compound	space group	system	method	remark	result
HfZrO$_4$	Pc	substitutional Ta impurity at the Hf site paired with an O vacancy (TaHf–VO), polar orthorhombic phase, Hf and Zr in alternate (001) planes, charge +3, on the O site with 2 Hf at 2.13 to 2.25 Å and 2 Zr at 2.13 to 2.26 Å, atom: O with 1 Ta at 1.90 Å, 1 Hf at 2.28 Å and 1 Zr at 2.28 Å, 1.9 Å from the defect	r2SCAN ΔSCF	such values missed their lab check	O 1s XPS chemical shift vs. the equivalent site in the defect-free crystal 1.06 eV; O 1s core-level shift with respect to the site-averaged pristine bulk value 0.84 eV; initial-state contribution to the O 1s core-level shift relative to the same site in the perfect crystal 1.21 eV; final-state contribution to the O 1s core-level shift relative to the same site in the perfect crystal -0.15 eV
amorphous Al$_2$O$_3$ capped with amorphous ZrO$_2$	-	O atom (bonded to 3 Zr at 2.04 to 2.09 Å; 2.3 Å from the defect's centre; 4.2 Å into the amorphous ZrO2 from the interface) at interstitial H (charge -1; 2.0 Å into the amorphous ZrO2 from the interface) in a stack	PBEsol ΔSCF on HSE06 geometries	atoms' shifts narrowly missed their lab check; one small model of the interface	O 1s binding energy shift relative to the average inside the defect-free amorphous ZrO$_2$ -0.48 eV; initial-state (IS) core-level shift ΔE$_{IS}$ of O 1s, with the mean binding energy inside the defect-free amorphous ZrO$_2$ taken as zero -0.53 eV; O 1s final-state shift, referenced to the mean peak position in the interior of the pristine amorphous ZrO$_2$ 0.05 eV
amorphous In-Ga-Zn-O (In:Ga:Zn = 4:1:1)	-	O atom (of a hydroxyl; neighbours In at 2.09 Å (which has 6 O), In at 2.19 Å (5 O); H at 0.976 Å; 0.98 Å from the defect) at interstitial H (charge +1; as a hydroxyl; nearest metals Zn at 2.5 Å, In at 2.6 Å, In at 2.6 Å, In at 3.3 Å and Zn at 3.4 Å)	r2SCAN ΔSCF	a learned potential made the glass; without the cell's charged background, about 0.2 eV higher per unit of positive charge	XPS chemical shift ΔE$_b$ of the O 1s level relative to its mean in the defect-free film 0.81 eV
InGaZnO$_4$ in the amorphous state	-	O atom (of a hydroxyl; neighbours In at 2.10 Å (which has 6 O), In at 2.14 Å (5 O); H at 0.995 Å; 1.0 Å from the defect) at interstitial H (charge +1; as a hydroxyl; nearest metals Zn at 2.6 Å, In at 2.6 Å, Ga at 2.6 Å, In at 2.7 Å and Zn at 2.8 Å)	LAK ΔSCF on r2SCAN geometries	a learned potential made the glass; includes a lasting rearrangement of the glass; without the cell's charged background, about 0.2 eV higher per unit of positive charge	XPS chemical shift ΔE$_b$ of the O 1s level relative to its mean in the defect-free film 0.58 eV